Relaxed structures from a DFT study of these cases:
- HfCl4 adsorbed on a full inhibitor layer of p-toluidine (bound by toluidine → C7H8N* + ½ H2; 1.9 per nm²) on bare Ru(0001)
- the reaction HfCl4 → HfCl3* + Cl* at a full inhibitor layer of p-toluidine (bound by toluidine → C7H8N* + ½ H2; 1.9 per nm²) on bare Ru(0001)
- HfCl4 adsorbed on a full inhibitor layer of p-toluidine (bound by toluidine → C7H8N* + ½ H2; 1.9 per nm²), less one molecule per cell, on bare Ru(0001)
- the reaction HfCl4 → HfCl3* + Cl* at a full inhibitor layer of p-toluidine (bound by toluidine → C7H8N* + ½ H2; 1.9 per nm²), less one molecule per cell, on bare Ru(0001)

They can include metastable forms and reference structures, such as a clean host or a free molecule. Learned potentials proposed many of the starting structures, and made any amorphous part.

A slab (C14Cl4H16HfN2Ru100), relaxed in r2SCAN+rVV10 with the first 50 atoms held:
137
Lattice="13.485 0 0 -6.7425 11.6784 0 0 0 25" pbc="T T F"
Ru 0 1.557 6
Ru 2.697 1.557 6
Ru 5.394 1.557 6
Ru 8.091 1.557 6
Ru 10.788 1.557 6
Ru -1.349 3.893 6
Ru 1.348 3.893 6
Ru 4.045 3.893 6
Ru 6.742 3.893 6
Ru 9.439 3.893 6
Ru -2.697 6.229 6
Ru 0 6.229 6
Ru 2.697 6.229 6
Ru 5.394 6.229 6
Ru 8.091 6.229 6
Ru -4.046 8.564 6
Ru -1.349 8.564 6
Ru 1.348 8.564 6
Ru 4.045 8.564 6
Ru 6.742 8.564 6
Ru -5.394 10.9 6
Ru -2.697 10.9 6
Ru 0 10.9 6
Ru 2.697 10.9 6
Ru 5.394 10.9 6
Ru 1.348 0.779 8.126
Ru 4.045 0.779 8.126
Ru 6.742 0.779 8.126
Ru 9.439 0.779 8.126
Ru 12.136 0.779 8.126
Ru 0 3.114 8.126
Ru 2.697 3.114 8.126
Ru 5.394 3.114 8.126
Ru 8.091 3.114 8.126
Ru 10.788 3.114 8.126
Ru -1.349 5.45 8.126
Ru 1.348 5.45 8.126
Ru 4.045 5.45 8.126
Ru 6.742 5.45 8.126
Ru 9.439 5.45 8.126
Ru -2.697 7.786 8.126
Ru 0 7.786 8.126
Ru 2.697 7.786 8.126
Ru 5.394 7.786 8.126
Ru 8.091 7.786 8.126
Ru -4.046 10.121 8.126
Ru -1.349 10.121 8.126
Ru 1.348 10.121 8.126
Ru 4.045 10.121 8.126
Ru 6.742 10.121 8.126
Ru 8.089 1.566 10.225
Ru 9.439 3.891 10.244
Ru 0.001 6.223 10.228
Ru 8.09 6.222 10.246
Ru -5.406 10.903 10.209
Ru -2.685 10.906 10.205
Ru 0.013 10.903 10.243
Ru 5.394 10.893 10.248
Ru 0.006 1.557 10.267
Ru 2.696 1.561 10.27
Ru 5.391 1.566 10.258
Ru 10.796 1.563 10.251
Ru -1.341 3.893 10.257
Ru 1.352 3.893 10.255
Ru 4.039 3.891 10.257
Ru 6.737 3.886 10.265
Ru -2.697 6.228 10.259
Ru 2.693 6.228 10.26
Ru 5.395 6.229 10.262
Ru -4.058 8.56 10.261
Ru -1.347 8.561 10.262
Ru 1.355 8.565 10.259
Ru 4.049 8.557 10.27
Ru 6.743 8.564 10.274
Ru 2.695 10.902 10.258
Ru -4.001 10.132 12.222
Ru 1.346 0.788 12.296
Ru 4.011 0.764 12.336
Ru 6.727 0.765 12.313
Ru 9.492 0.777 12.307
Ru 12.156 0.798 12.276
Ru -0.009 3.07 12.306
Ru 2.717 3.118 12.301
Ru 5.347 3.138 12.31
Ru 10.81 3.111 12.297
Ru -1.38 5.422 12.33
Ru 4.075 5.444 12.303
Ru 6.722 5.44 12.289
Ru 9.412 5.43 12.275
Ru 0.005 7.82 12.328
Ru 2.739 7.791 12.31
Ru 5.358 7.772 12.302
Ru -1.377 10.129 12.274
Ru 4.074 10.096 12.281
Ru 8.098 3.132 12.365
Ru 1.361 5.436 12.363
Ru -2.731 7.785 12.361
Ru 8.053 7.753 12.366
Ru 1.387 10.115 12.351
Ru 6.753 10.149 12.35
C 6.963 0.641 14.433
C 6.886 2.074 14.411
C 9.33 2.237 14.41
C -0.036 4.94 14.445
C 1.065 7.122 14.393
C 1.516 11.67 14.427
C 9.454 0.802 14.453
C 8.06 2.908 14.514
C -1.325 5.581 14.476
C 1.192 5.682 14.514
C -1.41 7.027 14.454
N -2.662 7.62 14.539
C -0.203 7.806 14.462
N 1.546 10.308 14.47
Cl 3.667 0.197 14.726
H 5.937 2.521 14.716
H 10.215 2.812 14.695
H 0.002 3.892 14.748
H 1.941 7.707 14.681
Hf -4.011 9.425 14.733
H 2.487 9.995 14.712
Cl 7.205 10.725 14.737
H -3.329 6.883 14.772
Cl 7.812 7.567 14.835
H -0.221 8.82 14.844
H 6.144 0.079 14.864
H 10.367 0.368 14.851
H -2.158 5.037 14.913
H 7.053 4.735 15.046
H 8.812 4.852 15.041
H 3.288 5.6 15.019
H 2.456 4.04 15.108
C 7.973 4.193 15.284
C 2.346 5.113 15.295
H 7.99 4.005 16.364
H 2.188 5.258 16.371
Cl -3.466 9.579 17.056

A slab (C14Cl4H16HfN2Ru100), relaxed in r2SCAN+rVV10 with the first 50 atoms held:
137
Lattice="13.485 0 0 -6.7425 11.6784 0 0 0 25" pbc="T T F"
Ru 0 1.557 6
Ru 2.697 1.557 6
Ru 5.394 1.557 6
Ru 8.091 1.557 6
Ru 10.788 1.557 6
Ru -1.349 3.893 6
Ru 1.348 3.893 6
Ru 4.045 3.893 6
Ru 6.742 3.893 6
Ru 9.439 3.893 6
Ru -2.697 6.229 6
Ru 0 6.229 6
Ru 2.697 6.229 6
Ru 5.394 6.229 6
Ru 8.091 6.229 6
Ru -4.046 8.564 6
Ru -1.349 8.564 6
Ru 1.348 8.564 6
Ru 4.045 8.564 6
Ru 6.742 8.564 6
Ru -5.394 10.9 6
Ru -2.697 10.9 6
Ru 0 10.9 6
Ru 2.697 10.9 6
Ru 5.394 10.9 6
Ru 1.348 0.779 8.126
Ru 4.045 0.779 8.126
Ru 6.742 0.779 8.126
Ru 9.439 0.779 8.126
Ru 12.136 0.779 8.126
Ru 0 3.114 8.126
Ru 2.697 3.114 8.126
Ru 5.394 3.114 8.126
Ru 8.091 3.114 8.126
Ru 10.788 3.114 8.126
Ru -1.349 5.45 8.126
Ru 1.348 5.45 8.126
Ru 4.045 5.45 8.126
Ru 6.742 5.45 8.126
Ru 9.439 5.45 8.126
Ru -2.697 7.786 8.126
Ru 0 7.786 8.126
Ru 2.697 7.786 8.126
Ru 5.394 7.786 8.126
Ru 8.091 7.786 8.126
Ru -4.046 10.121 8.126
Ru -1.349 10.121 8.126
Ru 1.348 10.121 8.126
Ru 4.045 10.121 8.126
Ru 6.742 10.121 8.126
Ru 2.695 1.554 10.237
Ru 5.395 1.564 10.238
Ru 8.091 1.564 10.225
Ru 9.439 3.889 10.241
Ru 0.002 6.226 10.229
Ru 8.09 6.221 10.236
Ru -5.408 10.901 10.233
Ru -2.675 10.896 10.212
Ru 0.012 10.897 10.246
Ru 0.002 1.549 10.263
Ru 10.794 1.56 10.251
Ru -1.343 3.889 10.259
Ru 1.351 3.897 10.256
Ru 4.038 3.902 10.256
Ru 6.741 3.885 10.264
Ru -2.698 6.228 10.254
Ru 2.692 6.23 10.257
Ru 5.392 6.228 10.261
Ru -4.057 8.558 10.259
Ru -1.351 8.562 10.266
Ru 1.354 8.563 10.258
Ru 4.045 8.558 10.272
Ru 6.744 8.571 10.276
Ru 2.695 10.901 10.264
Ru 5.392 10.893 10.252
Ru 1.374 0.786 12.311
Ru 4.016 0.768 12.292
Ru 6.706 0.763 12.315
Ru 9.484 0.774 12.312
Ru 12.159 0.791 12.282
Ru -0.036 3.081 12.295
Ru 2.717 3.1 12.303
Ru 5.385 3.14 12.292
Ru 10.811 3.104 12.294
Ru -1.378 5.421 12.315
Ru 6.723 5.436 12.283
Ru 9.411 5.42 12.265
Ru 4.078 5.452 12.3
Ru -0.001 7.814 12.336
Ru 2.732 7.792 12.308
Ru 5.355 7.772 12.298
Ru -4.007 10.141 12.255
Ru -1.379 10.135 12.287
Ru 1.375 10.109 12.349
Ru 4.073 10.095 12.288
Ru 8.096 3.127 12.372
Ru 1.356 5.441 12.371
Ru 8.042 7.734 12.353
Ru -2.732 7.766 12.367
Ru 6.748 10.148 12.38
Cl 2.799 1.645 14.279
C 6.867 0.608 14.437
C 6.801 2.04 14.402
C 9.249 2.201 14.433
C 0.066 4.942 14.449
C 1.032 7.186 14.407
C 1.424 11.639 14.43
C 9.368 0.769 14.457
C 7.98 2.869 14.52
C -1.262 5.511 14.465
C 1.242 5.756 14.529
C -1.429 6.948 14.46
C -0.268 7.796 14.469
N 1.469 10.281 14.473
N -2.711 7.473 14.55
Hf -4.095 9.25 14.623
H 5.854 2.498 14.698
H 10.128 2.772 14.737
H -3.346 6.691 14.711
H 1.871 7.817 14.698
H 2.416 9.985 14.715
H 6.034 0.043 14.846
H 0.159 3.898 14.755
Cl 7.761 7.372 14.809
H -0.352 8.809 14.846
H 10.271 0.326 14.868
H -2.063 4.916 14.894
Cl 7.191 10.524 14.874
H 3.343 5.814 15.005
H 6.976 4.686 15.089
H 2.602 4.218 15.193
H 8.737 4.776 15.155
C 7.88 4.122 15.336
C 2.435 5.286 15.319
Cl -2.727 10.445 16.142
H 7.853 3.882 16.406
H 2.278 5.489 16.385

A slab (C14Cl4H16HfN2Ru100), relaxed in r2SCAN+rVV10 with the first 50 atoms held:
137
Lattice="13.485 0 0 -6.7425 11.6784 0 0 0 25" pbc="T T F"
Ru 0 1.557 6
Ru 2.697 1.557 6
Ru 5.394 1.557 6
Ru 8.091 1.557 6
Ru 10.788 1.557 6
Ru -1.349 3.893 6
Ru 1.348 3.893 6
Ru 4.045 3.893 6
Ru 6.742 3.893 6
Ru 9.439 3.893 6
Ru -2.697 6.229 6
Ru 0 6.229 6
Ru 2.697 6.229 6
Ru 5.394 6.229 6
Ru 8.091 6.229 6
Ru -4.046 8.564 6
Ru -1.349 8.564 6
Ru 1.348 8.564 6
Ru 4.045 8.564 6
Ru 6.742 8.564 6
Ru -5.394 10.9 6
Ru -2.697 10.9 6
Ru 0 10.9 6
Ru 2.697 10.9 6
Ru 5.394 10.9 6
Ru 1.348 0.779 8.126
Ru 4.045 0.779 8.126
Ru 6.742 0.779 8.126
Ru 9.439 0.779 8.126
Ru 12.136 0.779 8.126
Ru 0 3.114 8.126
Ru 2.697 3.114 8.126
Ru 5.394 3.114 8.126
Ru 8.091 3.114 8.126
Ru 10.788 3.114 8.126
Ru -1.349 5.45 8.126
Ru 1.348 5.45 8.126
Ru 4.045 5.45 8.126
Ru 6.742 5.45 8.126
Ru 9.439 5.45 8.126
Ru -2.697 7.786 8.126
Ru 0 7.786 8.126
Ru 2.697 7.786 8.126
Ru 5.394 7.786 8.126
Ru 8.091 7.786 8.126
Ru -4.046 10.121 8.126
Ru -1.349 10.121 8.126
Ru 1.348 10.121 8.126
Ru 4.045 10.121 8.126
Ru 6.742 10.121 8.126
Ru 8.089 1.566 10.224
Ru 10.796 1.564 10.249
Ru 9.439 3.893 10.244
Ru 0.001 6.225 10.226
Ru 8.091 6.223 10.249
Ru -5.408 10.905 10.201
Ru -2.688 10.906 10.209
Ru 0.011 10.905 10.244
Ru 5.391 10.893 10.243
Ru 0.009 1.559 10.269
Ru 2.694 1.562 10.277
Ru 5.392 1.566 10.261
Ru -1.34 3.894 10.257
Ru 1.352 3.892 10.256
Ru 4.037 3.89 10.261
Ru 6.735 3.887 10.265
Ru -2.699 6.229 10.259
Ru 2.693 6.228 10.259
Ru 5.394 6.228 10.263
Ru -4.056 8.559 10.259
Ru -1.347 8.562 10.267
Ru 1.355 8.565 10.26
Ru 4.047 8.556 10.269
Ru 6.741 8.558 10.269
Ru 2.693 10.902 10.255
Ru -4.012 10.131 12.216
Ru 1.343 0.767 12.319
Ru 4.02 0.76 12.341
Ru 6.736 0.766 12.31
Ru 9.496 0.78 12.304
Ru 12.149 0.798 12.271
Ru -0.009 3.075 12.307
Ru 2.718 3.117 12.305
Ru 5.349 3.141 12.312
Ru 10.809 3.114 12.298
Ru -1.378 5.424 12.325
Ru 4.075 5.442 12.305
Ru 6.721 5.446 12.29
Ru 9.411 5.437 12.277
Ru 0.007 7.82 12.326
Ru 2.74 7.79 12.311
Ru 5.359 7.774 12.303
Ru -1.378 10.13 12.279
Ru 4.071 10.094 12.279
Ru 6.743 10.141 12.321
Ru 8.098 3.137 12.361
Ru 1.362 5.432 12.366
Ru -2.727 7.788 12.37
Ru 8.055 7.762 12.373
Ru 1.386 10.121 12.352
C 8.293 0.019 14.426
C 7.008 0.685 14.432
C 6.944 2.118 14.431
C 9.385 2.253 14.4
C -0.008 4.931 14.44
C 1.096 7.111 14.398
C 9.495 0.817 14.452
C 8.123 2.94 14.516
C -1.298 5.574 14.471
C 1.219 5.673 14.519
C -1.377 7.019 14.458
C -0.17 7.797 14.464
N 1.557 10.334 14.469
N -2.626 7.619 14.558
Cl -6.114 11.008 14.576
Cl 3.824 0.153 14.744
H 5.999 2.571 14.738
H 10.28 2.819 14.677
H 0.027 3.883 14.741
H 1.972 7.697 14.686
Hf -3.893 9.434 14.727
H 2.493 10.004 14.712
H 10.41 0.374 14.835
H -3.298 6.891 14.804
H -0.187 8.814 14.839
H 6.19 0.128 14.867
H -2.13 5.032 14.912
Cl 7.799 7.726 14.859
H 7.135 4.785 15.031
H 8.894 4.896 14.976
H 3.318 5.58 15.004
H 2.479 4.025 15.102
C 8.059 4.244 15.258
C 2.376 5.098 15.289
H 8.105 4.081 16.342
H 2.229 5.246 16.366
Cl -3.507 9.601 17.084

A slab (C14H16N2Ru100), relaxed in r2SCAN+rVV10 with the first 50 atoms held:
132
Lattice="13.485 0 0 -6.7425 11.6784 0 0 0 25" pbc="T T F"
Ru 0 1.557 6
Ru 2.697 1.557 6
Ru 5.394 1.557 6
Ru 8.091 1.557 6
Ru 10.788 1.557 6
Ru -1.349 3.893 6
Ru 1.348 3.893 6
Ru 4.045 3.893 6
Ru 6.742 3.893 6
Ru 9.439 3.893 6
Ru -2.697 6.229 6
Ru 0 6.229 6
Ru 2.697 6.229 6
Ru 5.394 6.229 6
Ru 8.091 6.229 6
Ru -4.046 8.564 6
Ru -1.349 8.564 6
Ru 1.348 8.564 6
Ru 4.045 8.564 6
Ru 6.742 8.564 6
Ru -5.394 10.9 6
Ru -2.697 10.9 6
Ru 0 10.9 6
Ru 2.697 10.9 6
Ru 5.394 10.9 6
Ru 1.348 0.779 8.126
Ru 4.045 0.779 8.126
Ru 6.742 0.779 8.126
Ru 9.439 0.779 8.126
Ru 12.136 0.779 8.126
Ru 0 3.114 8.126
Ru 2.697 3.114 8.126
Ru 5.394 3.114 8.126
Ru 8.091 3.114 8.126
Ru 10.788 3.114 8.126
Ru -1.349 5.45 8.126
Ru 1.348 5.45 8.126
Ru 4.045 5.45 8.126
Ru 6.742 5.45 8.126
Ru 9.439 5.45 8.126
Ru -2.697 7.786 8.126
Ru 0 7.786 8.126
Ru 2.697 7.786 8.126
Ru 5.394 7.786 8.126
Ru 8.091 7.786 8.126
Ru -4.046 10.121 8.126
Ru -1.349 10.121 8.126
Ru 1.348 10.121 8.126
Ru 4.045 10.121 8.126
Ru 6.742 10.121 8.126
Ru 5.388 1.566 10.241
Ru 8.088 1.564 10.222
Ru 10.793 1.561 10.242
Ru 9.438 3.891 10.245
Ru 0.001 6.219 10.222
Ru 8.087 6.231 10.244
Ru -2.703 10.899 10.248
Ru 5.395 10.896 10.245
Ru 0.005 1.55 10.261
Ru 2.697 1.556 10.258
Ru -1.342 3.884 10.255
Ru 1.346 3.888 10.252
Ru 4.041 3.895 10.255
Ru 6.74 3.886 10.252
Ru -2.695 6.234 10.269
Ru 2.698 6.23 10.259
Ru 5.395 6.223 10.264
Ru -4.048 8.563 10.254
Ru -1.353 8.561 10.256
Ru 1.359 8.569 10.255
Ru 4.048 8.561 10.263
Ru 6.743 8.563 10.252
Ru -5.393 10.896 10.258
Ru 0.001 10.901 10.256
Ru 2.695 10.904 10.257
Ru 1.358 0.773 12.309
Ru 4.006 0.774 12.294
Ru 6.7 0.773 12.315
Ru 9.489 0.779 12.308
Ru 12.18 0.771 12.29
Ru -0.007 3.054 12.311
Ru 2.723 3.085 12.297
Ru 5.345 3.133 12.312
Ru 10.805 3.099 12.294
Ru -1.371 5.407 12.33
Ru 4.082 5.443 12.301
Ru 6.732 5.476 12.301
Ru 9.399 5.466 12.281
Ru 0.008 7.805 12.296
Ru 2.751 7.794 12.309
Ru 5.402 7.776 12.311
Ru 8.067 7.781 12.297
Ru -4.053 10.137 12.3
Ru -1.388 10.139 12.288
Ru 4.089 10.094 12.289
Ru 6.737 10.119 12.306
Ru 8.094 3.143 12.365
Ru 1.369 5.431 12.352
Ru -2.727 7.794 12.361
Ru 1.375 10.121 12.352
C 8.17 0.032 14.428
C 6.887 0.712 14.437
C 6.853 2.152 14.401
C 9.297 2.259 14.416
C -0.063 4.853 14.434
C -1.38 6.975 14.43
C 1.114 6.992 14.385
C -0.132 7.708 14.419
C 9.383 0.82 14.453
C 8.044 2.961 14.514
C -1.333 5.526 14.477
C 1.193 5.556 14.503
N -2.54 7.692 14.468
N 1.441 10.347 14.474
H 5.913 2.629 14.691
H 10.196 2.809 14.706
H -0.049 3.797 14.716
H 2.009 7.554 14.667
H 2.375 10.027 14.735
H -3.321 7.114 14.778
H -0.133 8.723 14.799
H 6.049 0.172 14.866
H 10.283 0.363 14.854
H -2.19 5.002 14.889
H 2.428 3.872 15.04
H 7.07 4.815 15.028
H 8.831 4.898 15.03
H 3.284 5.42 15.011
C 7.979 4.256 15.275
C 2.333 4.939 15.267
H 2.173 5.048 16.347
H 7.988 4.071 16.357

A slab (C14Cl4H16HfN2Ru100), relaxed in r2SCAN+rVV10 with the first 50 atoms held:
137
Lattice="13.485 0 0 -6.7425 11.6784 0 0 0 25" pbc="T T F"
Ru 0 1.557 6
Ru 2.697 1.557 6
Ru 5.394 1.557 6
Ru 8.091 1.557 6
Ru 10.788 1.557 6
Ru -1.349 3.893 6
Ru 1.348 3.893 6
Ru 4.045 3.893 6
Ru 6.742 3.893 6
Ru 9.439 3.893 6
Ru -2.697 6.229 6
Ru 0 6.229 6
Ru 2.697 6.229 6
Ru 5.394 6.229 6
Ru 8.091 6.229 6
Ru -4.046 8.564 6
Ru -1.349 8.564 6
Ru 1.348 8.564 6
Ru 4.045 8.564 6
Ru 6.742 8.564 6
Ru -5.394 10.9 6
Ru -2.697 10.9 6
Ru 0 10.9 6
Ru 2.697 10.9 6
Ru 5.394 10.9 6
Ru 1.348 0.779 8.126
Ru 4.045 0.779 8.126
Ru 6.742 0.779 8.126
Ru 9.439 0.779 8.126
Ru 12.136 0.779 8.126
Ru 0 3.114 8.126
Ru 2.697 3.114 8.126
Ru 5.394 3.114 8.126
Ru 8.091 3.114 8.126
Ru 10.788 3.114 8.126
Ru -1.349 5.45 8.126
Ru 1.348 5.45 8.126
Ru 4.045 5.45 8.126
Ru 6.742 5.45 8.126
Ru 9.439 5.45 8.126
Ru -2.697 7.786 8.126
Ru 0 7.786 8.126
Ru 2.697 7.786 8.126
Ru 5.394 7.786 8.126
Ru 8.091 7.786 8.126
Ru -4.046 10.121 8.126
Ru -1.349 10.121 8.126
Ru 1.348 10.121 8.126
Ru 4.045 10.121 8.126
Ru 6.742 10.121 8.126
Ru 8.083 1.564 10.225
Ru 10.782 1.572 10.245
Ru -1.342 3.891 10.25
Ru 9.433 3.897 10.25
Ru 0.004 6.224 10.218
Ru -4.048 8.558 10.246
Ru -1.346 8.57 10.248
Ru -5.403 10.902 10.196
Ru 0 10.904 10.224
Ru 5.38 10.898 10.245
Ru 0.002 1.564 10.257
Ru 2.7 1.559 10.267
Ru 5.392 1.561 10.265
Ru 1.35 3.891 10.257
Ru 4.04 3.893 10.257
Ru 6.736 3.888 10.264
Ru -2.704 6.221 10.253
Ru 2.696 6.231 10.257
Ru 5.396 6.228 10.269
Ru 8.088 6.236 10.266
Ru 1.355 8.568 10.253
Ru 4.049 8.557 10.268
Ru 6.743 8.556 10.265
Ru -2.696 10.896 10.256
Ru 2.691 10.906 10.255
Ru -4.053 10.117 12.245
Ru 1.335 0.787 12.292
Ru 6.72 0.756 12.321
Ru 9.48 0.782 12.3
Ru 12.16 0.788 12.284
Ru -0.003 3.109 12.299
Ru 2.727 3.114 12.292
Ru 5.362 3.149 12.307
Ru 10.79 3.127 12.29
Ru -1.37 5.42 12.309
Ru 4.087 5.441 12.305
Ru 6.73 5.468 12.3
Ru 9.406 5.45 12.284
Ru 0.012 7.81 12.296
Ru 2.753 7.786 12.311
Ru 5.381 7.764 12.31
Ru -1.37 10.109 12.32
Ru 4.045 10.076 12.28
Ru 6.708 10.133 12.289
Ru 4.013 0.768 12.368
Ru 8.092 3.141 12.368
Ru 1.39 5.422 12.391
Ru -2.691 7.779 12.354
Ru 8.081 7.796 12.375
Ru 1.357 10.116 12.362
Cl 13.38 0.067 14.27
C 8.237 0.048 14.43
C 6.963 0.739 14.444
C 9.454 0.828 14.445
C 6.934 2.177 14.427
C 9.373 2.267 14.405
C 0.068 4.737 14.396
C -1.194 5.446 14.45
C 1.291 6.845 14.4
C -1.184 6.885 14.432
C 0.058 7.602 14.428
C 8.126 2.979 14.523
C 1.329 5.417 14.542
N -2.385 7.582 14.515
N 1.503 10.362 14.469
Hf -2.875 9.717 14.616
H 5.996 2.65 14.727
H 10.281 2.813 14.68
H 0.05 3.679 14.683
H 2.198 7.389 14.682
H 2.436 10.033 14.724
H 10.36 0.369 14.83
Cl 3.522 0.585 14.816
H -3.134 6.967 14.826
H 0.093 8.606 14.836
Cl 8.325 8.663 14.845
H 6.138 0.211 14.902
H -2.048 4.946 14.898
H 2.532 3.685 14.994
H 7.172 4.845 15.035
H 8.931 4.927 14.97
H 3.423 5.218 15.01
C 8.087 4.288 15.261
C 2.465 4.747 15.26
H 8.136 4.126 16.344
H 2.323 4.815 16.345
Cl -1.552 9.93 16.6
